DFT results

| formula | symmetry | case | functional | remark | result |
|---|---|---|---|---|---|
| orthorhombic Zr3SiN | Cmcm, No. 63 | (100) facet, 5.1 Å thick film | r²SCAN | - | mean distance to the nearest neighbour 2.305 Å; distance between the film's outermost nuclei 3.829 Å; shortest distance between two atoms 2.184 Å |
| cubic CmPd3 | Pm-3m, No. 221 | neutral Cm vacancy (VCm), 32-atom supercell | GGA-PBEsol | - | spin polarisation near the Fermi level 1.27 %; net spin moment of the cell 7.064 μB; largest spin moment on one atom 6.612 μB |
| orthorhombic ScCoP | Pnma, No. 62 | (010) facet, 7.4 Å thick film | HISS | - | ionization energy 4.27 eV |
| NiCu2Si | I-4m2 | (100) surface, 9.0 Å film | r²SCAN+rVV10 | - | surface energy 2.01 J/m2 |
| cubic BaAu4Bi | F-43m, No. 216 | - | HSE | - | bulk modulus 82 GPa |
| monoclinic Ag2Al2S3Te | C2, No. 5 | - | GGA-PBEsol | - | shear modulus (Hill average) 18.84 GPa; Young's modulus (Hill average) 51.51 GPa; Poisson's ratio (Hill average) 0.367 |
| trigonal Pd6S | P-31c, No. 163 | Pd-site Sn (SnPd), 1 of 36 replaced | r²SCAN | - | lattice constant a 5.124 Å; lattice constant c 9.542 Å; change in volume per atom 0.901 % |
| rhombohedral K4BeP2 | R-3m, No. 166 | (11-20) facet, 8.3 Å thick film | WC | doubtful: the gap is so narrow that the bands may be crossed or inverted | calculated smallest direct gap 0.025 eV |